Within HISS, the O interstitial at SiO2/polar GaN interfaces (0.2 Å into the GaN from interface 1, the Ga face, (0001), of GaN against SiO2, bonded to 4 Ga at charge +2, bonded to 3 Ga at charge -2, Fermi level at the VBM of GaN, against O2 molecules) (remark: one site in one model; includes a wider rearrangement of the stack; the defect moves or rebonds away from this site; its depth differs with its charge; not checked against measurements) is found to have a defect formation energy E_f for q = +2 of -3.19 eV and a defect formation energy E_f for q = +1 of -1.77 eV.